r²SCAN predicts that the (11-26) surface plane of Au<sub>2</sub>Sr<sub>3</sub> [R-3] (terminated by Sr<sub>2</sub>Au over Sr) has a Δz of surface Au (positive away from the slab center) of -0.35 Å. r²SCAN predicts that the (100) surface plane of Mg<sub>5</sub>Pd<sub>6</sub>Zr [Immm] (terminated by Mg5Pd6Zr over Mg5Pd6Zr) has a Δz of surface Pd (positive away from the slab center) of -0.19 Å and a Δz of surface Zr (positive away from the slab center) of -0.07 Å. r²SCAN predicts that the (111) surface plane of IrTi [Pm-3m] (terminated by a half-occupied layer of Ir over Ti) has a Δz of surface Ir (positive away from the slab center) of -0.34 Å. r²SCAN gives the (010) surface of Cu2ZnSiSe2S2 [Fmm2] (ending in half a plane of Cu over Se) a Δz of surface Cu (positive away from the slab center) of -0.70 Å. r²SCAN gives the (001) surface plane of AuCd-type NbPt (terminated by Pt over Nb) a Δz of surface Pt (positive away from the slab center) of -0.17 Å. r²SCAN gives the (001) surface plane of CuO<sub>2</sub>Zr<sub>4</sub> [Cmcm] (terminated by a half-occupied layer of Zr over O) a Δz of surface Zr (positive away from the slab center) of -0.31 Å. r2SCAN+U+rVV10 predicts that the (001) surface plane of Cl<sub>4</sub>MnRb<sub>2</sub> [I4/mmm] (terminated by Cl over Rb) has a Δz of surface Cl (positive away from the slab center) of -0.01 Å. r2SCAN+rVV10 predicts that the (11-20) surface plane of ordered Hg<sub>0.2</sub>Cd<sub>0.8</sub>Se [R3m] (terminated by HgCd<sub>4</sub>Se<sub>5</sub> over HgCd<sub>4</sub>Se<sub>5</sub>) has a Δz of surface Hg (positive away from the slab center) of -0.56 Å and a Δz of surface Cd (positive away from the slab center) of -0.54 Å. r²SCAN gives the (101) surface plane of reidite-type HfO<sub>4</sub>Si (terminated by O over Si, O, O and HfO) a Δz of surface O (positive away from the slab center) of 0.01 Å. r²SCAN predicts that the (110) surface plane of TiW<sub>3</sub> [Fm-3m] (terminated by TiW<sub>3</sub> over TiW<sub>3</sub>) has a Δz of surface Ti (positive away from the slab center) of 0.05 Å and a Δz of surface W (positive away from the slab center) of -0.08 Å. r2SCAN+rVV10 predicts that the (100) surface plane of Ag<sub>2</sub>BaS<sub>2</sub>Se<sub>2</sub>Sn [C2] (terminated by Ag over SeS) has a Δz of surface Ag (positive away from the slab center) of -0.22 Å. r²SCAN gives the (111) surface plane of Ba<sub>2</sub>O<sub>6</sub>OsSm [Fm-3m] (terminated by a half-occupied layer of Sm over Ba) (remark: The ionisation energy lies outside the usual range, so it may be wrong) a Δz of surface Sm (positive away from the slab center) of -0.19 Å.